{"compound": "diamond cubic Si", "space_group": "Fd-3m", "system": "interstitial Fe, charge +1, spin 3/2, about C3v symmetry, nucleus: Si with 4 Si at 2.35 to 2.39 Å and 1 Fe at 2.78 Å, 2.78 Å from the atom with the most spin, mean of 3 alike", "method": "PBEsol on HSE06 geometries", "Voronoi atomic spin population ρ [electrons]": -0.004}
{"compound": "4H-carborundum", "space_group": "P63mc, No. 186", "system": "H–Al complex (H_i–Al_Si), 4H polytype, charge -1, spin 1/2, on the quasi-cubic site of Si, about Cs symmetry, nucleus: Si with 4 C at 1.88 to 1.89 Å, 3.98 Å from the atom with the most spin", "method": "r²SCAN on HSE06 geometries", "remark": "this charge is never the stable one", "Voronoi atomic spin population ρ [electrons]": 0.016}